Calculated properties

* Pb₂Nb₃Ti₃ (space group R32), on the lattice of Ti3Nb3Pt2: HSE06 DOS within ~0.2 eV of EF 0.805 states/eV per atom
* ZrCu₂Cs₂Te₄ (space group C222): HSE06 computed direct band gap 1.958 eV, median optical excitation energy 5.114 eV
* TaNbW2Ru4Co8 (space group I4mm): OFR2 (remark: doubtful: it includes the strain energy of another functional's geometry) formation energy per atom -0.1 eV/atom
* ZrVCN (space group R3m), -0.5% uniaxial strain along [0001]: r2SCAN a-axis lattice constant 3.123 Å, lattice parameter c 15.09 Å, ρ_calc 6.572 g cm⁻³, mean nearest-neighbor separation 2.161 Å, minimum first-shell coordination distance d_min of V 2.106 Å, largest V–ligand distance in the first coordination shell 2.171 Å
* PbAlFe₁₄ (space group Cmmm): r2SCAN bulk modulus 149 GPa
* W2ZrPd4Ge2Si2 (space group Immm): r2SCAN computed electronic band gap 0.0 eV
* TlHg₂LiTe₄ (space group P1): r2SCAN (remark: doubtful: the gap is so narrow that the bands may be inverted) conduction-band effective mass 0.04 mₑ
* GaRuF₆ (space group R3̄): HSE03 total magnetic moment per atom 0.1 μ_B/atom
* Ag2UO4 (space group Cmmm): SevenNet-l3i5 (machine-learned potential) mean atomic volume 18 Å³ per atom
* CoNbSi (space group F4̄3m): LDA computed electronic band gap 0.8 eV
* TiTaNbHfC₄ (space group P1̄), -2.4% biaxial strain in the (100) plane, other dimensions held: HSE12 DOS within ~0.4 eV of EF 0.207 states/eV per atom
* AlHgZr₂ (space group Cmmm): r2SCAN formation energy per atom -0.4 eV/atom
* PbTiSr₂O₆ (space group R3̄): PBEsol mean atomic volume 13 Å³ per atom
* Ga₂ZnCuMg₄ (space group R3̄m): r2SCAN mean atomic volume 17 Å³ per atom
* Ga₂CuHf₆ (space group P6̄2m): PET-OMat-S (machine-learned potential) bulk modulus 117 GPa
* HgCd₂Mg₃Te₆ (space group Cm), +3% uniaxial strain along [100]: PBEsol conduction-band effective mass 0.10 mₑ